According to r2SCAN meta-GGA, a Zn atom (bonded to 4 O at 1.87 to 2.03 Å) in InGaZnO4 in the amorphous state (defect-free quenched configuration #8) (remark: such values missed their lab check; a learned potential made the glass) has a quadrupole coupling C_Q of ⁶⁷Zn of 25.3 MHz and a field-gradient asymmetry η of 0.77.

At the DD-PBE0 on HSE06 geometries level, an In substitutional on Si (InSi) in 4H-carborundum [P6_3mc, no. 186] (4H, charge state 0, S = 1/2, Si(h) site, approx. C1 symmetry) shows a net spin on all the C atoms of 0.91 electrons, a net spin on all the In atoms of 0.04 electrons and a net spin on all the Si atoms of 0.05 electrons.

At the scalar-relativistic r2SCAN level, a free pair of neutral indium and tungsten atoms (for the lowest-energy unrestricted determinant found) (remark: spin-contaminated, so the true ground state's may differ) shows a net number of unpaired spins (0.4 Å apart) of 3, a net number of unpaired spins (0.6 Å apart) of 1 and a net number of unpaired spins (2.2 Å apart) of 5.

At the HSE06 hybrid DFT level, B2 MgAg (remark: not checked against measurements) shows a ballistic conductance per area (across the (001) plane) of 0.797 ×10¹⁵ S/m², a ballistic conductance per area (across the (110) plane) of 0.803 ×10¹⁵ S/m², a ballistic conductance per area (across the (111) plane) of 0.855 ×10¹⁵ S/m² and a ballistic conductance per area (mean over all planes) of 0.817 ×10¹⁵ S/m².

According to transition-state theory on rev-vdW-DF2//r2SCAN+rVV10, the reaction Hf(NMe2)4 → Hf(NMe2)3* + NMe2* (Hf(NMe2)4 = tetrakis(dimethylamido)hafnium) at a full inhibitor layer of acetic acid (bound by AcOH → C2H3O* + O* + ½ H2; 3.9 per nm²) on bare Mo(110) (1.54 nm² cell, gas at 10 Pa) (remark: not checked against measurements; an unconfirmed saddle; with estimated vibrations) has a Arrhenius activation energy of the reaction from the adsorbed state (250 °C) of 0.77 eV, a log10 of the rate constant of the reaction from the adsorbed state in s⁻¹ (250 °C) of 1.6, a log10 of the reverse rate constant in s⁻¹ (250 °C) of -0.2 and a log10 of the forward rate per site in s⁻¹, ignoring the reverse reaction (250 °C) of -7.2.

According to one-shot HSE06 on r2SCAN+rVV10 orbitals and geometries, an unsupported 2-cation-layer (111) slab cleaved from ferroelectric o-Hf0.5Zr0.5O2 (Pca21) (c as the polar axis, Hf layers alternating with Zr layers, 45 Å² surface cell with 1 H⁺ bound to the negative side and 1 OH⁻ to the positive side) (remark: this method missed its lab check; sensitive to the arrangement of H; the k-mesh can miss a band edge) has an ionisation energy (from the bulk band edge, polarization's positive face) of 7.72 eV and an ionisation energy (from the bulk band edge, polarization's negative face) of 7.32 eV.

At the r2SCAN+rVV10 level, SiMe3(OEt) adsorbed on amorphous HfO2 with 6.7 OH per nm² (molecularly adsorbed at 0.84 per nm²) (remark: one small patch, and a learned potential made the glass) shows a deformation energy of the surface of 0.23 eV, a deformation energy of the adsorbate of 0.19 eV, an interaction energy of the deformed adsorbate and surface of -1.73 eV and a nonlocal dispersion term of the adsorption energy of -0.72 eV.

At the DFT (PBEsol) level, Pt on Al's site in B2 RuAl [Pm-3m] (remark: not checked against measurements) shows a change in formation energy at a hydrostatic volume change of -1.5% of 69 meV, a change in formation energy at a hydrostatic volume change of +1.5% of -62 meV, a change in formation energy at -2% biaxial strain in the (001) plane of 82 meV, a change in formation energy at +2% biaxial strain in the (001) plane of -97 meV, a change in formation energy at -1% strain under uniaxial stress along [100] of 14 meV and a change in formation energy at +1% strain under uniaxial stress along [100] of -17 meV.

At the HSE06-D3(BJ)//r2SCAN+rVV10 level, TiCl4 adsorbed on a full inhibitor layer of butanethiol (bound by BuSH + OH* → C4H9S* + H2O; 2.7 per nm²) on a-TiO2 (4.1 OH/nm²) (A = 1.46 nm² per cell) (remark: not checked against measurements; one patch of a glass that a learned potential made) shows a molecular adsorption energy (negative if bound) of -1.85 eV.

At the ωB97X-D3(BJ) level, gaseous InMe(OAc) (name: (acetato)(methyl)indium) shows a Hirshfeld charge on the In atom of 0.48 e, a Hirshfeld charge on the methyl ligand of -0.14 e, a Hirshfeld charge on the acetato ligand of -0.35 e, a Hirshfeld spin population on the In atom of 0.69, a Hirshfeld spin population on the methyl ligand of 0.23 and a Hirshfeld spin population on the acetato ligand of 0.08.

At the r2SCAN+rVV10 level, a free-standing rock-salt (Fm-3m) MgO(100) slab with 7 cation layers (3-by-3 cell, both faces clean) (remark: not checked against measurements) shows a mean bond length of O bound to 5 cations (at the surface) of 2.10 Å.

According to ωB97X-D3(BJ), gaseous Hf(MeCp)(NMe2)2 (name: bis(dimethylamido)(methylcyclopentadienyl)hafnium) has a zero-point energy of 7.509 eV.

At the rev-vdW-DF2 on r2SCAN+rVV10 geometries level, Rh (single atom) / free-standing pristine 1L GaSe (remark: not checked against measurements) shows a barrier to pass through the sheet from its deepest site of 2.24 eV.

At the HSE06+rVV10 on r2SCAN+rVV10 geometries level, Ag adatom on free-standing 1H-MoS2 monolayer with a MoS_3 vacancy cut from the upper face, one Mo removed with three of its S neighbours (remark: the same calculation in r2SCAN+rVV10 missed its lab check) shows a binding energy (at its deepest site, against the free atom, positive if bound) of 2.48 eV, an energy relative to the free atom (at the transition state for passing through) of -2.15 eV, an energy relative to an adatom on the pristine sheet (at its deepest site) of -1.76 eV and an energy relative to an adatom on the pristine sheet (at the transition state for passing through) of -1.43 eV.

According to r2SCAN+rVV10, the tetragonal (P42/nmc) phase of Hf0.5Zr0.5O2 doped with Sb on 18.8% of cation sites, with 4.69% of the O sites vacant for charge compensation (fully relaxed, single Hf13Zr13Sb6O61 SQS) (remark: this method missed its lab check; the tetragonal cell is distorted, and is tetragonal only on average; the cell is held, and may deform if free) has a mean static permittivity (at fixed strain) of 41.8, a lowest principal static permittivity (at fixed strain) of 31.8, a middle principal static permittivity (at fixed strain) of 37.6 and a highest principal static permittivity (at fixed strain) of 56.2.

At the r2SCAN+rVV10 level, the band of the bend of GeH bonded to Ge and two Si (2 modes per cell) at the reacting site before the step GeH3* → GeH* + H2(g) (at two bonded surface atoms (Ge-GeH3 and Ge-H)) on otherwise H-passivated (110) surface of Si (in-plane cell area of 1.3 nm²) shows a harmonic wavenumber (intensity-weighted mean) of 579 cm-1 and a harmonic wavenumber with D in place of H of 416 cm-1.

At the ωB97X-D3(BJ) level, the transition state of the gas-phase silylation WH2Cp2 + Si2H6 → WH(SiH3)Cp2 + SiH4 (S = 0 pathway) shows a W-H distance (breaking bond) of 1.73 Å, a W-H Mayer bond order (breaking bond) of 0.55, a Si-Si distance (breaking bond) of 2.72 Å, a Si-Si Mayer bond order (breaking bond) of 0.59, a W-Si distance (forming bond) of 2.72 Å and a W-Si Mayer bond order (forming bond) of 0.64.

At the LAK + Boltzmann transport with a constant mean free path level, SrOs2P2 [I4/mmm] (r2SCAN structure) (remark: the same calculation in r2SCAN missed its lab check) shows an ordinary weak-field Hall coefficient at 295 K (negative if electron-like) (field along a) of 3.40 ×10⁻¹⁰ m³/C, an ordinary weak-field Hall coefficient at 295 K (negative if electron-like) (field along c) of -1.15 ×10⁻¹⁰ m³/C and an ordinary weak-field Hall coefficient at 295 K (negative if electron-like) (averaged over directions) of 1.88 ×10⁻¹⁰ m³/C.

At the PBEsol on rescaled r2SCAN geometries level, a free-standing (10-10) slab, 1.88 nm thick, of ruthenium metal [P6_3/mmc, no. 194] (16-atomic-layer slab, Ru-terminated on both sides with an unrelaxed first interlayer spacing of 0.78 Å) (remark: functionals differ widely on its moments) shows a largest atomic magnetic moment of 0.15 μB, a lowest atomic magnetic moment (negative if opposed to the largest) of 0.00 μB and a net sum of the atomic magnetic moments (per 16-atom cell) of 0.38 μB.

At the r2SCAN meta-GGA level, an extra F atom in amorphous TaN (in one cell, at the most stable site, with nearby atoms Ta 2.16, Ta 2.25, Ta 2.39, N 2.44, N 2.47 Å away) (remark: a learned potential made the glass) shows a Bader charge of F of -0.78 e, a rough partial volume of F of -1.0 Å³ and a largest displacement of a host atom (one of N) of 0.33 Å.

According to r2SCAN+rVV10//rev-vdW-DF2, PtSi(011) (Si termination, axes b < a < c) with a SiH adlayer (in-plane cell area 1.58 nm²) (remark: not checked against measurements) has a mean formation energy per adsorbate (12.0 per nm², against SiH4(g) and H2(g)) of -0.32 eV.

At the r2SCAN-D4/SMD//B3LYP-D4 level, Si–N bond cleavage in Si(NHSiH3)2(OH)-NHSiH3 (silicon nitride cluster model) via acid hydrolysis with aqueous H3O⁺ (associative pathway, 3 additional explicit waters, etchant concentration 1 mol/L) (remark: this method missed its lab check) shows a Gibbs energy of the reactant complex relative to the separated reactants (25 °C) of 20.5 kJ/mol, a Gibbs energy of the first transition state relative to the separated reactants (Si-O forms, 25 °C) of 52.3 kJ/mol, a Gibbs energy of the intermediate relative to the separated reactants (adduct, 25 °C) of 36.5 kJ/mol, a Gibbs energy of the second transition state relative to the separated reactants (Si-N breaks, 25 °C) of 39.3 kJ/mol and a Gibbs energy of the product complex relative to the separated reactants (25 °C) of -30.7 kJ/mol.

At the rev-vdW-DF2 level, Al(CH3)3Cl adsorbed on Al/Ir-terminated IrAl(110) shows a Al-Cl bond length within the adsorbate of 2.42 Å.

At the r2SCAN with semicore states level, an O atom (bonded to 1 In, 1 Ga and 1 Zn at 1.79 to 2.15 Å) in amorphous 1:2:1 indium-gallium-zinc oxide (defect-free quenched configuration #2) (remark: such values missed their lab check; a learned potential made the glass) shows a quadrupole coupling C_Q of ¹⁷O of 5.60 MHz.